First-principles data

[linear response in r2SCAN] Mg₂RuSi₂ (space group C2/m): λep (r2SCAN) = 0.37
[linear response in r2SCAN] Ta₅W₁₁ (space group Pm): λep (r2SCAN) = 0.18
[linear response in r2SCAN] ScCuGa5 (space group P4/mmm): λep (r2SCAN) = 0.61
[linear response in r2SCAN] Nb2BN (space group Cmcm): λep (r2SCAN) = 0.58
[linear response in r2SCAN] ZrNb₂C₃ (space group P3̄m1): λep (r2SCAN) = 0.72
[linear response in r2SCAN] ScCu2 (space group I4/mmm): λep (r2SCAN) = 0.23
[linear response in r2SCAN] Ba₁₂Pd₅Cu (space group C2/m): λep (r2SCAN) = 0.21
[linear response in r2SCAN] La₄Ir₂I₃ (space group P3̄m1): λep (r2SCAN) = 0.56